DFT results

compound  theory  remark  enthalpy of reaction at 298 K [kJ/mol]
gas-phase abstraction reaction of RhH(PF3)4 with NH2 to give Rh(PF3)4 and NH3  PW6B95-D3(BJ)//ωB97X-D3(BJ)  the same calculation in ωB97M-V missed its lab check on transition metals' reaction enthalpies  -135.2
protolytic elimination of CH4 from B(CH3)3 + CH3CH2OH to form B(CH3)2(OCH2CH3) in the gas phase  PW6B95-D3(BJ)//ωB97X-D3(BJ)  -  -147.0